Calculated properties

rev-vdW-DF2 run on α-In2Se3/α-In2Se3 bilayer (top layer fourfold side up, bottom layer fourfold side down, stacking AbBcA BaCcB), stacking order: bottom → top, anions: uppercase, doping: symmetric dual gate, carrier temperature: 300 K, geometry: fixed, step: top vacuum − bottom vacuum, each extrapolated to midway between the outermost atoms (remark: the same calculation in r2SCAN+rVV10 missed its lab check) finished: electrostatic potential jump at a sheet hole density of 3×10¹³ cm⁻² = 20.7 mV, electrostatic potential jump at a sheet hole density of 1×10¹³ cm⁻² = 26.8 mV, electrostatic potential jump at a sheet hole density of 0.3×10¹³ cm⁻² = 30.2 mV, potential step at zero carrier density = 32.0 mV, step in electrostatic potential with 0.3×10¹³ excess electrons per cm² = 30.9 mV, step in electrostatic potential with 1×10¹³ excess electrons per cm² = 27.8 mV
r2SCAN+rVV10 run on van der Waals stack of 4 WS2 monolayers arranged as AbA/BcB/AbA/BcB, stacking order: bottom → top, anions: uppercase, doping: symmetric dual gate, carrier temperature: 300 K, geometry: fixed, step: top vacuum − bottom vacuum, each extrapolated to midway between the outermost atoms (remark: this method missed its lab check) finished: electrostatic potential jump at a sheet hole density of 3×10¹³ cm⁻² = -46.4 mV, electrostatic potential jump at a sheet hole density of 1×10¹³ cm⁻² = -56.8 mV, electrostatic potential jump at a sheet hole density of 0.3×10¹³ cm⁻² = -55.4 mV, potential step at zero carrier density = -53.1 mV, step in electrostatic potential with 0.3×10¹³ excess electrons per cm² = -48.6 mV, step in electrostatic potential with 1×10¹³ excess electrons per cm² = -32.8 mV
LDA run on AbA BcB-stacked Janus bilayer MoSSe (Se-Mo-S/S-Mo-Se), stacking order: bottom → top, anions: uppercase, doping: symmetric dual gate, carrier temperature: 300 K, geometry: fixed, step: top vacuum − bottom vacuum, each extrapolated to midway between the outermost atoms (remark: the same calculation in r2SCAN+rVV10 missed its lab check) finished: electrostatic potential jump at a sheet hole density of 3×10¹³ cm⁻² = -90.7 mV, electrostatic potential jump at a sheet hole density of 1×10¹³ cm⁻² = -97.6 mV, electrostatic potential jump at a sheet hole density of 0.3×10¹³ cm⁻² = -100.1 mV, potential step at zero carrier density = -101.2 mV, step in electrostatic potential with 0.3×10¹³ excess electrons per cm² = -93.9 mV, step in electrostatic potential with 1×10¹³ excess electrons per cm² = -79.2 mV
r2SCAN+rVV10 run on 60°-aligned MoS2 (bottom)/WS2 (top) heterobilayer with stacking order AbA-CbC, sites lettered from the bottom, anions in capitals, strained to a common lattice, doped by two symmetric gates, carriers at 300 K, atoms held fixed, steps are vacuum above minus below, each extrapolated to the plane midway between the outermost atoms (remark: this method missed its lab check) finished: electrostatic potential jump at a sheet hole density of 3×10¹³ cm⁻² = 91.0 mV, electrostatic potential jump at a sheet hole density of 1×10¹³ cm⁻² = 54.3 mV, electrostatic potential jump at a sheet hole density of 0.3×10¹³ cm⁻² = 37.6 mV, potential step at zero carrier density = 29.7 mV, step in electrostatic potential with 0.3×10¹³ excess electrons per cm² = 62.0 mV, step in electrostatic potential with 1×10¹³ excess electrons per cm² = 137.3 mV
rev-vdW-DF2 with spin-orbit coupling run on two-layer GaSe in parallel orientation (lower layer AbbA, upper layer BccB), stacking order: bottom → top, anions: uppercase, doping: symmetric dual gate, carrier temperature: 300 K, geometry: fixed, step: top vacuum − bottom vacuum, each extrapolated to midway between the outermost atoms (remark: the same calculation in r2SCAN+rVV10 missed its lab check) finished: electrostatic potential jump at a sheet hole density of 3×10¹³ cm⁻² = -17.1 mV, electrostatic potential jump at a sheet hole density of 1×10¹³ cm⁻² = -21.7 mV, electrostatic potential jump at a sheet hole density of 0.3×10¹³ cm⁻² = -23.9 mV, potential step at zero carrier density = -24.9 mV, step in electrostatic potential with 0.3×10¹³ excess electrons per cm² = -24.7 mV, step in electrostatic potential with 1×10¹³ excess electrons per cm² = -23.9 mV
LDA run on 4-layer stack of InSe in AbbA BccB CaaC AbbA stacking, stacking order: bottom → top, anions: uppercase, doping: symmetric dual gate, carrier temperature: 300 K, geometry: fixed, step: top vacuum − bottom vacuum, each extrapolated to midway between the outermost atoms (remark: the same calculation in r2SCAN+rVV10 missed its lab check) finished: electrostatic potential jump at a sheet hole density of 3×10¹³ cm⁻² = -29.1 mV, electrostatic potential jump at a sheet hole density of 1×10¹³ cm⁻² = -33.1 mV, electrostatic potential jump at a sheet hole density of 0.3×10¹³ cm⁻² = -35.1 mV, potential step at zero carrier density = -36.0 mV, step in electrostatic potential with 0.3×10¹³ excess electrons per cm² = -39.3 mV, step in electrostatic potential with 1×10¹³ excess electrons per cm² = -43.8 mV
rev-vdW-DF2 with spin-orbit coupling run on 3L MoS2 (AbA CaC AbA), stacking order: bottom → top, anions: uppercase, doping: symmetric dual gate, carrier temperature: 300 K, geometry: fixed, step: top vacuum − bottom vacuum, each extrapolated to midway between the outermost atoms (remark: the same calculation in r2SCAN+rVV10 missed its lab check) finished: electrostatic potential jump at a sheet hole density of 3×10¹³ cm⁻² = 0.0 mV, electrostatic potential jump at a sheet hole density of 1×10¹³ cm⁻² = 0.0 mV, electrostatic potential jump at a sheet hole density of 0.3×10¹³ cm⁻² = 0.0 mV, potential step at zero carrier density = 0.0 mV, step in electrostatic potential with 0.3×10¹³ excess electrons per cm² = 0.0 mV, step in electrostatic potential with 1×10¹³ excess electrons per cm² = 0.0 mV
r2SCAN+rVV10 run on 3-layer stack of BN in Ab Bc Ca stacking, stacking order: bottom → top, anions: uppercase, doping: symmetric dual gate, carrier temperature: 300 K, geometry: fixed, step: top vacuum − bottom vacuum, each extrapolated to midway between the outermost atoms (remark: this method missed its lab check) finished: electrostatic potential jump at a sheet hole density of 3×10¹³ cm⁻² = 17.5 mV, electrostatic potential jump at a sheet hole density of 1×10¹³ cm⁻² = 84.0 mV, electrostatic potential jump at a sheet hole density of 0.3×10¹³ cm⁻² = 180.2 mV, potential step at zero carrier density = 237.6 mV
rev-vdW-DF2 with spin-orbit coupling run on 3-layer stack of H-MoTe2 in AbA BcB CaC stacking, stacking order: bottom → top, anions: uppercase, doping: symmetric dual gate, carrier temperature: 300 K, geometry: fixed, step: top vacuum − bottom vacuum, each extrapolated to midway between the outermost atoms (remark: the same calculation in r2SCAN+rVV10 missed its lab check) finished: electrostatic potential jump at a sheet hole density of 3×10¹³ cm⁻² = -22.3 mV, electrostatic potential jump at a sheet hole density of 1×10¹³ cm⁻² = -54.6 mV, electrostatic potential jump at a sheet hole density of 0.3×10¹³ cm⁻² = -92.8 mV, potential step at zero carrier density = -118.9 mV, step in electrostatic potential with 0.3×10¹³ excess electrons per cm² = -109.2 mV, step in electrostatic potential with 1×10¹³ excess electrons per cm² = -88.9 mV
r2SCAN+rVV10 run on a 4-layer stack of WSe2 in AbA BcB CaC AbA stacking, sites lettered from the bottom, anions in capitals, doped by two symmetric gates, carriers at 300 K, atoms held fixed, steps are vacuum above minus below, each extrapolated to the plane midway between the outermost atoms (remark: this method missed its lab check) finished: electrostatic potential jump at a sheet hole density of 3×10¹³ cm⁻² = -33.7 mV, electrostatic potential jump at a sheet hole density of 1×10¹³ cm⁻² = -90.5 mV, electrostatic potential jump at a sheet hole density of 0.3×10¹³ cm⁻² = -125.5 mV, potential step at zero carrier density = -143.7 mV, step in electrostatic potential with 0.3×10¹³ excess electrons per cm² = -120.4 mV, step in electrostatic potential with 1×10¹³ excess electrons per cm² = -77.1 mV
r2SCAN+rVV10 run on parallel-stacked bilayer MoSe2 in AbA BcB registry, stacking order: bottom → top, anions: uppercase, doping: symmetric dual gate, carrier temperature: 300 K, geometry: fixed, step: top vacuum − bottom vacuum, each extrapolated to midway between the outermost atoms (remark: this method missed its lab check) finished: electrostatic potential jump at a sheet hole density of 3×10¹³ cm⁻² = -34.0 mV, electrostatic potential jump at a sheet hole density of 1×10¹³ cm⁻² = -43.0 mV, electrostatic potential jump at a sheet hole density of 0.3×10¹³ cm⁻² = -46.8 mV, potential step at zero carrier density = -48.5 mV, step in electrostatic potential with 0.3×10¹³ excess electrons per cm² = -40.0 mV, step in electrostatic potential with 1×10¹³ excess electrons per cm² = -28.7 mV
rev-vdW-DF2 with spin-orbit coupling run on an antiparallel bilayer of HfS2 in AbC AcB stacking, sites lettered from the bottom, anions in capitals, doped by two symmetric gates, carriers at 300 K, atoms held fixed, steps are vacuum above minus below, each extrapolated to the plane midway between the outermost atoms (remark: the same calculation in r2SCAN+rVV10 missed its lab check) finished: electrostatic potential jump at a sheet hole density of 3×10¹³ cm⁻² = 22.3 mV, electrostatic potential jump at a sheet hole density of 1×10¹³ cm⁻² = 29.3 mV, electrostatic potential jump at a sheet hole density of 0.3×10¹³ cm⁻² = 37.9 mV, potential step at zero carrier density = 47.3 mV, step in electrostatic potential with 0.3×10¹³ excess electrons per cm² = 33.1 mV, step in electrostatic potential with 1×10¹³ excess electrons per cm² = 19.5 mV
LDA run on an antiparallel bilayer of PtSe2 in AbC AcB stacking, sites lettered from the bottom, anions in capitals, doped by two symmetric gates, carriers at 300 K, atoms held fixed, steps are vacuum above minus below, each extrapolated to the plane midway between the outermost atoms (remark: the same calculation in r2SCAN+rVV10 missed its lab check) finished: electrostatic potential jump at a sheet hole density of 3×10¹³ cm⁻² = 107.5 mV, electrostatic potential jump at a sheet hole density of 1×10¹³ cm⁻² = 109.0 mV, electrostatic potential jump at a sheet hole density of 0.3×10¹³ cm⁻² = 109.4 mV, potential step at zero carrier density = 109.6 mV, step in electrostatic potential with 0.3×10¹³ excess electrons per cm² = 108.5 mV, step in electrostatic potential with 1×10¹³ excess electrons per cm² = 105.9 mV